We ran HSE06 on r2SCAN geometries on an O atom (bonded to 2 In and 1 Ga; to 2 In and 1 Zn without the defect; 2.69 Å from the defect) at interstitial H (charge -1; as a hydroxyl; nearest metals Ga at 2.3 Å, In at 2.4 Å, Ga at 2.4 Å, Ga at 2.6 Å and In at 3.0 Å) in InGaZnO₄ in the amorphous state (remark: such values missed their lab check; a learned potential made the glass; metals trap two of the electrons, and in HSE06 such forms are almost never as stable as charge +1; includes a lasting rearrangement of the glass) and found that its quadrupole coupling C_Q of ¹⁷O is 3.48 MHz.